crystal  case  method  remark  result
a-GaZnO (Ga:Zn = 1:2)  Ga atom (bonded to 4 O at 1.81 to 1.87 Å), quenched sample no. 7, free of defects  r2SCAN  such values missed their lab check; a learned potential made the glass  C_Q (e²qQ/h) of ⁷¹Ga 11.5 MHz; asymmetry parameter of the nuclear quadrupole interaction 0.69
a-InGaO (In:Ga = 1:2)  Ga atom (bonded to 4 O at 1.82 to 1.86 Å), quenched sample no. 5, free of defects  HSE06 on r2SCAN geometries  such values missed their lab check; a learned potential made the glass  C_Q (e²qQ/h) of ⁷¹Ga -15.6 MHz
a-InGaO (In:Ga = 3:1)  Ga atom (bonded to 4 O; to 5 O without the defect; 3.69 Å from the defect) at interstitial H (charge -1; as H on metal; nearest metals In at 1.8 Å, Ga at 2.1 Å, In at 2.7 Å, In at 2.9 Å and In at 3.3 Å)  LAK on r2SCAN geometries  such values missed their lab check; a learned potential made the glass; usually not the lowest form at this charge  C_Q (e²qQ/h) of ⁷¹Ga 16.9 MHz
amorphous In-Ga-Zn-O (In:Ga:Zn = 1:4:1)  Ga atom (bonded to 4 O; 3.26 Å from the defect) at interstitial H (charge +1; as a hydroxyl; nearest metals Ga at 2.3 Å, Ga at 2.6 Å, In at 2.7 Å, Zn at 3.0 Å and Ga at 3.2 Å)  r2SCAN  such values missed their lab check; a learned potential made the glass  C_Q (e²qQ/h) of ⁷¹Ga 12.1 MHz; asymmetry parameter of the nuclear quadrupole interaction 0.87